Computed values

Q: What does optB88-vdW//rev-vdW-DF2 give for the reaction AlH2Cl* → AlH2* + Cl* on Al/Cu-terminated θ-CuAl2(101) (remark: this method puts whole depositions too far uphill)?
A: The reaction energy relative to isolated adsorbed species, without coadsorbate interactions is 0.11 eV.

Q: What does rev-vdW-DF2 give for the reaction Ni(Cp)* → Ni(cyclo[CCHCHCHCH])* + H* on Al-terminated NiAl(100) (remark: this method puts whole depositions too far uphill)?
A: The reaction energy relative to isolated adsorbed species, without coadsorbate interactions is 0.10 eV.

Q: What does rev-vdW-DF2 give for the reaction Pt(CH3)3(Cp)* → Pt(cyclo[CCHCHCHCH])(CH3)3* + H* on Pt(111) (remark: this method puts whole depositions too far uphill; an adsorbate's ring lies on the surface, and has nearly left its metal; a pose with a barely broken bond is lower)?
A: The reaction energy relative to isolated adsorbed species, without coadsorbate interactions is -1.62 eV.

Task: estimate the r2SCAN+rVV10//rev-vdW-DF2 result for the surface step Al(CH3)2Cl2* + NiCl* → Al(CH3)Cl2* + Ni(CH3)Cl* on the aluminum-terminated (10-11) face of Ni2Al3 (remark: this method puts whole depositions too far uphill).
Answer: reaction energy relative to isolated adsorbed species, without coadsorbate interactions -0.46 eV

Task: estimate the optB88-vdW//rev-vdW-DF2 result for the reaction Ti(N(CH3)2)2Cl2* + Si* → Ti(N(CH3)2)2Cl* + SiCl* on Si/Ti-terminated C54-TiSi2(131) (axes a < b < c) (remark: this method puts whole depositions too far uphill).
Answer: reaction energy relative to isolated adsorbed species, without coadsorbate interactions 0.08 eV

Q: What does r2SCAN+rVV10//rev-vdW-DF2 give for the bond-breaking step HCHO* → HCO* + H* on fluorine-precovered rhodium (111), 11.9 F nm⁻² (surface cell area 1.01 nm²) (remark: not checked against measurements; an adsorbed state may be short-lived; the slab's lower magnetic state isn't used)?
A: The reaction energy relative to isolated adsorbed species, without coadsorbate interactions is 1.05 eV.

Task: estimate the optB88-vdW//rev-vdW-DF2 result for Ir(CH2CHCH2)* dissociation to Ir* + CH2CHCH2* on the Si-terminated (011) surface of IrSi, axes ordered b < a < c, with a precoverage of 15.3 Si per nm² (surface cell area 1.57 nm²) (remark: this method puts whole depositions too far uphill; the surface itself rearranges; an adsorbed state may be short-lived; the layer is metastable).
Answer: reaction energy relative to isolated adsorbed species, without coadsorbate interactions 0.20 eV

Task: estimate the optB88-vdW//rev-vdW-DF2 result for the reaction cyclo[C(CH2)CCCHCH]* → cyclo[C(CH)CCCHCH]* + H* on Al-terminated D023-ZrAl3(110) (remark: not checked against measurements).
Answer: reaction energy relative to isolated adsorbed species, without coadsorbate interactions 0.21 eV

Q: What does HSE06-D3(BJ)//r2SCAN+rVV10 give for the reaction OH* + HCOOH → O2CH* + H2O (surface group's replacement) on hydroxylated hexagonal La2O3(0001) surface with 10.0 OH/nm² (1.20 nm² surface cell) (remark: not checked against measurements; the product isn't quite the equation's)?
A: The reaction energy with both reactants and products at infinite separation is -0.93 eV, the reaction energy ΔE, separated reactants → adsorbed products (before desorption) is -1.33 eV and the desorption energy E_des (gaseous product) is 0.40 eV.

Q: What does rev-vdW-DF2//r2SCAN+rVV10 give for the etch step (*Si)(*SiF)SiF2 + F2(g) → (*SiF)SiF3 + *SiF (F2 breaking the Si-Si back bond; once the site has reacted with 1 F2) on Si(110):F (1 F per top Si) (1.25 nm² surface cell) (remark: not checked against measurements)?
A: The energy of the product state with respect to the non-interacting reactants is -8.08 eV.

Q: What does rev-vdW-DF2 give for CCHCHCHC* dissociation into CHCHCHC* and C* on Ir(111) with 3.9 preadsorbed N atoms per nm² (surface cell area 1.03 nm²) (remark: not checked against measurements)?
A: The reaction energy relative to isolated adsorbed species, without coadsorbate interactions is 1.22 eV.

Task: estimate the optB88-vdW//rev-vdW-DF2 result for the conversion of surface-bound H2O to surface-bound OH and one H adatom on Mo(321) with acac preadsorbed at an areal density of 1.8 nm⁻² (1.67 nm² cell, acac: acetylacetonate) (remark: not checked against measurements; the layer has a lower arrangement that the search missed).
Answer: reaction energy relative to isolated adsorbed species, without coadsorbate interactions -1.85 eV